Task: estimate the r2SCAN result for TlV₂O₆ (space group C2/m).
Answer: nearest neighbours (V–O) 1.62 Å and nearest neighbours (Tl–O) 2.40 Å

Task: estimate the r²SCAN+rVV10 result for C₁₀H₁₁Cl₂NO₂ (space group Pc).
Answer: elastic constant (C46) 1.0 GPa